| formula | symmetry | system | method | result |
|---|---|---|---|---|
| GaP | #216 | Cᵢ migration, zinc-blende, +2 charge state | DFT (r2SCAN) | migration barrier (in all three dimensions) 1.21 eV |
| 4H-SiC | - | complex of a missing carbon atom and a gallium-for-silicon substitution | DFT (r2SCAN) | lowest energy found relative to the nearest pair (charge -1, 3.61 Å apart) 0.76 eV |
| perovskite SrHfS₃ | #62 | cobalt-for-hafnium substitution | r2SCAN with HSE06 band edges | transition level above valence band (+3/+2) 0.45 eV; transition level below conduction band (+3/+2) 1.87 eV; transition level above valence band (+2/-2) 0.96 eV; transition level below conduction band (+2/-2) 1.36 eV; transition level above valence band (-2/-3) 2.20 eV; transition level below conduction band (-2/-3) 0.12 eV |
| Co2MnSi | P4/mmm | neutral Mn vacancy, Mn-rich | DFT (r2SCAN) | unrelaxed formation energy 3.10 eV; change of net moment -6.8 μB |